Computed values

According to PBEsol, a (101)-oriented surface of PtCuAl4 intermetallic (space group P4/mmm, tetragonal) (13.4 Å film) has a work function of 4.33 eV.

At the r2SCAN level, hafnium niobium titanium silicide (Hf2NbTi5Si8) (space group Pmm2, orthorhombic) shows an a-axis lattice constant of 3.635 angstrom, a lattice constant b of 7.466 angstrom and a lattice parameter c of 9.192 angstrom.

According to GFN1-xTB (tight binding), InGaAl6P6As2 (space group Cm, monoclinic) has an atomic volume of 22.1 Å³/atom.

At the rev-vdW-DF2 level, a 2D sheet of ordered MnSe0.5Te0.5 (space group P4mm, tetragonal) (1 layer) shows a formation enthalpy of -0.09 eV/atom.

According to PBEsol, the (010) surface of Na6ZnSn2 (space group C2/m) (5.4 Å film) has a density of states within about 0.2 eV of the Fermi energy of 0.184 states/eV per atom.

At the revPBE level, InSn (space group P4/mmm) shows an atomic volume of 29.2 Å³/atom.

At the PBEsol level, ordered FeTe0.5S1.5 (space group Pm, monoclinic) shows an atomic volume of 15.0 Å³/atom.

At the PBE level, antimony replacing germanium in phenacite-type Ge3N4 (1 in 12) shows an a-axis lattice constant of 8.236 angstrom, a lattice parameter c of 3.172 angstrom, a ⟨dNN⟩ (dopant site, 4-fold coordination) of 2.035 angstrom and a relative change in volume per atom of 3.374 %.